{"compound": "rock-salt LiCl", "space_group": "Fm-3m", "system": "+1% biaxial strain in the (110) plane", "method": "PET-OMAD-S (machine-learned potential)", "lowest ω_opt(Γ) (< 0 if imaginary) [cm⁻¹]": 176.8}
{"compound": "In2O3", "space_group": "P-3m1, #164", "method": "PBE", "lowest ω_opt(Γ) (< 0 if imaginary) [cm⁻¹]": 89.28}
{"compound": "rutile GeO2", "space_group": "P42/mnm, #136", "system": "-1.6% uniaxial deformation along [100]", "method": "SevenNet-l3i5 (machine-learned potential)", "lowest ω_opt(Γ) (< 0 if imaginary) [cm⁻¹]": 156.2}
{"compound": "HgZnTe2", "space_group": "P-4m2", "system": "+3% biaxial strain in the (110) plane, other dimensions held", "method": "PBE", "lowest ω_opt(Γ) (< 0 if imaginary) [cm⁻¹]": 29.60}
{"compound": "Zn3Se2", "space_group": "P4mm, #99", "method": "PET-OMat-S (machine-learned potential)", "lowest ω_opt(Γ) (< 0 if imaginary) [cm⁻¹]": 18.70}
{"compound": "alpha-GeTe", "space_group": "R3m, #160", "system": "-0.8% (0001) biaxial strain", "method": "PET-MAD-S 1.6 (machine-learned potential)", "lowest ω_opt(Γ) (< 0 if imaginary) [cm⁻¹]": 116.9}
{"compound": "NaTlSb2Se4", "space_group": "C2/m, #12", "system": "+2% uniaxial deformation along [001]", "method": "PBEsol", "lowest ω_opt(Γ) (< 0 if imaginary) [cm⁻¹]": 46.50}
{"compound": "PbSrTi2O6", "space_group": "P4mm", "method": "PBEsol", "lowest ω_opt(Γ) (< 0 if imaginary) [cm⁻¹]": -67.83}
{"compound": "PtIn2", "space_group": "Fm-3m, #225", "system": "under biaxial strain of +2% in the (001) plane, other dimensions fixed", "method": "r²SCAN", "lowest ω_opt(Γ) (< 0 if imaginary) [cm⁻¹]": 121.2}
{"compound": "NbFeSb half-Heusler", "method": "PBE", "lowest ω_opt(Γ) (< 0 if imaginary) [cm⁻¹]": 200.6}
{"compound": "Ga2Al2P3Sb", "space_group": "Pm", "method": "r²SCAN", "lowest ω_opt(Γ) (< 0 if imaginary) [cm⁻¹]": 71.13}
{"compound": "ordered Hf0.25Zr0.75Si", "space_group": "Pm, #6", "method": "PET-OMAD-S (machine-learned potential)", "lowest ω_opt(Γ) (< 0 if imaginary) [cm⁻¹]": 122.7}
{"compound": "NiAs-type NiTe", "space_group": "P63/mmc", "system": "+0.5% biaxial strain in the (0001) plane", "method": "MACE-MPA-0 (machine-learned potential)", "lowest ω_opt(Γ) (< 0 if imaginary) [cm⁻¹]": 79.56}
{"compound": "CuSe3", "space_group": "P4/mmm", "method": "PBE+D3(BJ)", "lowest ω_opt(Γ) (< 0 if imaginary) [cm⁻¹]": 11.11}
{"compound": "PbSnSSe", "space_group": "Pmm2, #25", "system": "-0.75% (001) biaxial strain", "method": "PET-OMat-S (machine-learned potential)", "lowest ω_opt(Γ) (< 0 if imaginary) [cm⁻¹]": 19.90}
{"compound": "rock-salt SnP", "system": "+4.5% uniaxial deformation along [001]", "method": "PBE+D3(BJ)", "lowest ω_opt(Γ) (< 0 if imaginary) [cm⁻¹]": -108.5}